DFT results

- cubic Pd2 Sn1 Y1 [Fm3̄m], (111)-oriented surface: PBEsol work function φ 4.48 eV
- orthorhombic Co1 Pt15 Se16 [Fmmm]: r2SCANh largest local moment 1.18 Bohr magnetons, magnetization 0.02 T
- SrRh3Sb2 [C2/m]: PBEsol B0 126 GPa
- monoclinic As4 Se8 Si1 [C2]: HSE06+D3 calculated band gap 1.65 eV
- orthorhombic Ir5 Mn1 [Cmmm]: r2SCAN volume per atom 14.0 Å³/atom
- cubic Ca1 Hf3 N4 [Pm3̄m]: r2SCAN calculated band gap 0.00 eV
- hollandite-type MnO₂: r2SCAN+U weighted surface energy of the Wulff shape 1.16 J/m², area fraction of the dominant facet family in the Wulff shape 38 %, flatness of the Wulff polyhedron 1, elongation of the equilibrium morphology 1.63, ECS sphericity 0.90, formation energy at a particle size of 5 nm -1.720 eV atom⁻¹
- orthorhombic S2 Te1 Zn3 [Cmc2₁], (110)-oriented surface: r2SCAN (remark: on (110), next to S and Zn) r2SCAN activation energy for H₂ dissociation from the gas phase 1.205 eV, ETS for H₂ dissociation in r2SCAN 1.20 eV, H₂ dissociated-state energy with the fragments next to each other (r2SCAN meta-GGA) 0.87 eV
- tetragonal Cu2 Si2 Th1 [I4/mmm]: r2SCAN shear modulus μ 79 GPa, Young's modulus (Y) 199 GPa
- monoclinic Al2 Ca1 O4 [P2₁/m]: HSE06 ν of the strongest IR band at the HSE06 level 482 cm-1, HSE06 IIR of the most intense line 1497 km/mol per formula unit, ΣI_IR/V (all modes, HSE06) 72.59 km/mol per Å³, strongest IR line intensity normalized to the sum of all IR intensities, calculated with HSE06 29 %, maximum phonon frequency ω_max at Γ (HSE06, no NAC) 751 cm-1
- Ho3AlC3 [P3m1]: r2SCAN+D4 B0 53 GPa
- tetragonal In2 Se1 Sn1 [I4̄2d]: r2SCAN+rVV10 minimum anti-site pair energy 0.81 eV
- BaPd2Bi2 [P21/m]: r2SCAN+rVV10 average energy of a set of vacancies 1.12 eV
- Sr24Ti7GeO40 [I-4m2]: r2SCANh total magnetic moment per atom 0.00 μ_B/atom
- orthorhombic Co2 O7 Sr3 [Ccce]: r2SCAN (remark: the magnetic order is undecided) largest local moment 1.95 Bohr magnetons, magnetization 0.40 T, absolute spin polarisation at the Fermi level 11 %, E(lowest non-FM order) − E(FM) 0.0 meV per magnetic atom
- monoclinic Al3 N4 Y1 [Cm], vanadium incorporated on the yttrium sublattice: the study of a defect (r2SCAN, against HSE06's band edges) energy of formation of the defect with the Fermi energy at the gap centre, in the growth limit that favours it -1.50 eV
- cubic Pd1 Si64 [P4̄3m], Mnᵢ: the study of a defect (r2SCAN, against HSE06's band edges) energy of formation of the defect with the Fermi energy at the gap centre, in the growth limit that favours it 1.81 eV, formation energy of the interstitial with the Fermi level at midgap, referenced to the pure element 1.10 eV
- orthorhombic Ba1 Ca1 Si1 [Pnma], (001)-oriented surface: r2SCAN surface formation energy 0.62 J/m²
- tetragonal Pd5 Sc4 Sr1 [P4/mmm]: r2SCAN total magnetic moment per atom 0.00 μ_B/atom
- Zr2TiC2 [C2/m], interstitial Cl: r2SCAN (remark: with one C atom pushed out of its site) ΔV on adding one Cl atom 10.8 Å^3
- tetragonal Cu1 Ga5 Ti4 [P4/m]: r2SCAN shear modulus μ 71 GPa, Young's modulus (Y) 180 GPa
- triclinic S27 Sb17 [P1]: r2SCAN (remark: the magnetic order is undecided) largest local moment 0.09 Bohr magnetons, magnetization 0.01 T, absolute spin polarisation at the Fermi level 8 %
- pyrochlore Y₂Ge₂O₇: HSE06 calculated band gap 5.12 eV
- rhombohedral O2 Rb1 Y1 [R3̄m]: r2SCAN static εr 14.1
- trigonal C2 Nb3 Sn2 Ti1 [P3m1]: r2SCAN B0 150 GPa
- tetragonal Ga1 Nb3 [P4₂/n]: r2SCAN shear modulus μ 53 GPa, Young's modulus (Y) 145 GPa
- trigonal Li1 Rh3 Sc2 [P3̄m1]: r2SCAN, for its lowest face surface energy 1.71 J/m², Φ 3.94 eV
- alpha-NaFeO2-type SrHfN₂: r2SCAN formation energy per atom -1.60 eV atom⁻¹
- laitakarite (Bi₄Se₂S): r2SCAN+D4 shear modulus μ 17 GPa, Young's modulus (Y) 44 GPa
- tetragonal Co5 Fe1 [P4/mmm]: r2SCAN shear modulus μ 108 GPa, Young's modulus (Y) 276 GPa
- Hf3O3N2 [Cmcm], (110) surface: r2SCAN surface formation energy 1.21 J/m²
- tetragonal Ag2 Mg1 S4 Sn1 [I4̄2m]: r2SCAN+rVV10 formation energy per atom -0.64 eV atom⁻¹